Computed values

1. ReSnS₄ (C2/m), at p = 2 GPa: HISS calculated bandgap 0.0 eV